Simulation summary

formula	space group	system	experiment	functional	remark	result
L21 MnRh2Al	-	-	-	PET-OMat-S (machine-learned potential)	-	volume 13.6 Å³ per atom
PtSe4	-	ultrathin sheet	-	r2SCAN+rVV10	-	work function 5.09 eV
Co8FeRu5Ni2	I-42m	-	-	DFT (PBEsol)	-	density 10.66 g/cm³; mean distance to the nearest neighbour 2.486 Å; lattice constant a 5.014 Å; lattice constant c 14.26 Å; mean distance from Fe to its 12 nearest neighbours 2.502 Å; mean distance from Ru to its 12 nearest neighbours 2.515 Å
Zn2VO4	C2/m	-	-	hybrid DFT (HSE06)	doubtful: it includes the strain energy of another functional's geometry	energy of formation -1.92 eV per atom
Hg3SeTe2	Imm2	bismuth dopant on a tellurium site, 1 of 10 replaced	-	hybrid DFT (HSE06)	-	calculated gap between filled and empty levels 0.000 eV
ScZrBi	-	thin film exposing the (001) face, thickness t ≈ 8 Å (ordered-cell indices), Hf substitution at the outermost Sc sites	-	hybrid DFT (HSE06)	-	density of states within about 0.2 eV of the Fermi level 0.819 states/eV per atom
Cu2HgI4	P-42m	indium dopant on a mercury site, 1 of 4 replaced	-	DFT (r2SCAN)	-	net spin moment of the cell 0.926 μB; largest spin moment on one atom 0.226 μB
Sr3Pd7In2	R-3m	-	-	r2SCAN+SOC	-	density of states within about 0.4 eV of the Fermi level 0.413 states/eV per atom
LiTl2GaF6	P-3m1	neutral F vacancy, 30-atom cell, from the pure elements	-	r2SCAN+rVV10	-	defect formation energy 5.72 eV
CuF3	C2/m	ultrathin sheet, 1L	-	r2SCAN+D4	-	ionization potential 10.17 eV
Ti2TaRh3	P4/mmm	(110)-oriented surface, 4.1 Å thick film	-	DFT (PBEsol)	-	work function 4.30 eV
ordered Sn0.75Ge0.25Se	Pm	tellurium dopant on a selenium site (site 1 of 4), 1 of 16 replaced	-	mBEEF	doubtful: it includes the strain energy of another functional's geometry	substitution energy 0.25 eV
h-YInO3	-	-	-	DFT (LDA)	doubtful: it includes the strain energy of another functional's geometry	energy of formation -2.93 eV per atom
TiTa3	P4/mmm	-	-	DFT (r2SCAN)	-	lattice constant a 4.654 Å; lattice constant c 3.277 Å
LaPtGe2	P21/m	-	-	DFT (PBEsol)	-	density of states within about 0.4 eV of the Fermi level 0.391 states/eV per atom
Ge8Si5C3	Cm	neutral vacant silicon site (site 5 of 5), 48-atom simulation cell, with respect to the elemental phases	-	DFT (PBEsol)	-	defect formation energy 2.37 eV
VMoNbS6	Cm	-	-	DFT (r2SCAN)	-	density of states within about 0.2 eV of the Fermi level 0.354 states/eV per atom
Ag7Cu2	C2/m	neutral Ag interstitial, 36-atom cell, Cu-rich	-	DFT (PBEsol)	-	defect formation energy 1.98 eV
1T-ZrTe2	P-3m1	Na substituting for Zr, 1 in 9	-	r2SCAN+D3(BJ)	-	substitution energy 2.94 eV
Al2NP	Pmc21	(110)-oriented surface, 12.0 Å thick film	-	hybrid DFT (HSE06)	-	calculated smallest direct gap 2.429 eV
Mg3V2O8	Cmce	sodium dopant on a vanadium site, 1 of 4 replaced	undoped Mg3V2O8 (Cmce): optical gap = 3.85 eV (fundamental absorption boundary, optical absorption)	OFR2	-	calculated widest gap near the Fermi level 0.955 eV; calculated gap between filled and empty levels 0.054 eV
PdGeS2Se	C2/m	oxygen dopant on a sulfur site (2-fold site), 1 of 12 replaced	-	vdW-DF2	doubtful: it includes the strain energy of another functional's geometry	substitution energy -1.33 eV
TiCoSi	P31m	tungsten dopant on a silicon site (next to 6 Co and 3 Ti), 1 of 9 replaced	-	DFT (r2SCAN)	-	lattice constant a 5.986 Å; lattice constant c 3.755 Å; mean distance from the doped site to its 9 nearest neighbours 2.499 Å; change in volume per atom 1.884 %
double perovskite Sr2IrCuO6	-	-	-	DFT (PBEsol)	not the ground state	elastic constant C13 109.6 GPa; elastic constant C33 144.9 GPa; elastic constant C44 41.86 GPa; largest spin moment on one atom 1.020 μB; Poisson's ratio (Hill average) 0.340; longitudinal speed of sound in a polycrystal 5.208 km/s